diamond (C), Sn_C–C_i complex, charge -2, Cs symmetry, atom: the defect's C, with 3 C and 1 Sn as neighbours by DFT (r2SCAN) (remark: the defect has a further local mode, which wasn't calculated) → largest principal self-force constant with all other atoms frozen 103.7 eV/Å², on-site force constant along the intermediate principal axis (all other atoms fixed) 80.6 eV/Å², smallest eigenvalue of the on-site force-constant matrix with all other atoms held fixed 8.17 eV/Å²
rutile GeO2 (P42/mnm), N on O's site next to N on O's site, charge +2, C1 symmetry, atom: the other of the defect's two N, with 1 N and 1 Ge as neighbours by DFT (r2SCAN) → largest principal self-force constant with all other atoms frozen 67.8 eV/Å², on-site force constant along the intermediate principal axis (all other atoms fixed) 29.4 eV/Å², smallest eigenvalue of the on-site force-constant matrix with all other atoms held fixed 10.7 eV/Å²